Computed values

[ωB97M-V//ωB97X-D3(BJ)] gas-phase dissociative electron attachment e⁻ + AlMe2(OH) → AlMe(OH)⁻ + CH3 (remark: not checked against measurements): thermochemical onset at 0 K = 2.52 eV